Within DFT-r2SCAN, the (100) surface of magnesium metagermanate (MgGeO₃) (No. 12) (6.2 Å slab) is found to have an E_vac − E_VBM of 8.28 eV.
Within HSE06@PBE, the (11-20) surface of GaAlO3 (R3c) (4.9 Å film) is found to have an E_vac − E_VBM of 8.13 eV.
The (112̄0) surface of Mg₂ZnO₃ (No. 164) (6.0 Å slab) was studied in DFT-HSE06, where its E_vac − E_VBM equals 5.64 eV.
The (010) surface of Sc3AlN4 (P21/m) (7.7 Å film) was studied in DFT-PBEsol, where its E_vac − E_VBM equals 3.44 eV.
A 2D sheet of indium monotelluride (InTe) (No. 194) (2 ML) was studied in DFT (LDA), where its E_vac − E_VBM equals 5.19 eV.
The (001) surface of rock-salt scandium nitride (11.2 Å slab) was studied in DFT-r2SCAN, where its E_vac − E_VBM equals 3.67 eV.
Within DFT-HSE06, the (010) surface of In₂AlAs₂Sb (No. 44) (8.7 Å slab) is found to have an E_vac − E_VBM of 5.07 eV.
Within DFT-PBE, the (110) surface of zinc-blende cadmium sulfide (6.3 Å slab) is found to have an E_vac − E_VBM of 5.90 eV. In experiments on CdS (phase not stated), the ionisation energy is 6.7 eV (single crystal, (110) face, 1x1 surface).
Within DFT-PBEsol, the (010) surface of NaLiSb2Se4 (Cm) (5.7 Å film) is found to have an E_vac − E_VBM of 4.92 eV.
A 2D sheet of Hf₂SnS₃O₃ was studied in DFT-PBE (remark: doubtful), where its E_vac − E_VBM equals 5.90 eV.
Within HSEsol, the (001) surface of lithium niobate (LiNbO₃) (No. 15) (19.6 Å slab) is found to have an E_vac − E_VBM of 7.23 eV.
Within PBE+D3(BJ), a 2D sheet of ordered SnS₀.₅Se₁.₅ (No. 12) (2 ML) is found to have an E_vac − E_VBM of 5.98 eV.
A neutral Se-on-S antisite (site 2 of 3) in a sheet of Hf2ZrSeS5 (36-atom cell) was studied in DFT-PBE (remark: doubtful), where its E_vac − E_VBM equals 6.29 eV.
Within DFT-PBEsol, the (112̄0) surface of hexagonal-diamond germanium (H-terminated 6.1 Å slab) is found to have an E_vac − E_VBM of 4.95 eV.
Within DFT-PBEsol, the (112̄0) surface of ordered Sn₀.₅Ge₀.₅ (No. 156) (H-terminated 6.5 Å slab) is found to have an E_vac − E_VBM of 4.63 eV.
Within PBEsol+D3(BJ), a sheet of Sn2S3Se (Cm) (2 layers) (remark: doubtful) is found to have an E_vac − E_VBM of 6.47 eV.